First-principles data

formula & symmetry & method & κ$_{ph}$(300 K) along a from HSE06 Boltzmann transport calculations [W/m-K] & lattice thermal conductivity along the b axis at 300 K from the Boltzmann transport equation with HSE06 [W/m-K] & κ$_L$ along c at 300 K (HSE06, phonon BTE) [W/m-K] & phonon mean free path at which the normalized cumulative κ$_L$ reaches 0.5 (BTE with HSE06, T = 300 K) [nm] & average isotopically pure lattice thermal conductivity at 300 K (BTE, HSE06) [W/m-K] & 4-phonon scattering normalised by total scattering for heat-transporting modes at 300 K (phonon Boltzmann equation, HSE06 hybrid DFT) [%] \\
\hline
ZnLaPO & R$\bar{3}$m, no. 166 & HSE06 hybrid DFT & 10.00 & 10.00 & 6.18 & 87.5 & 8.89 & 5.0 \\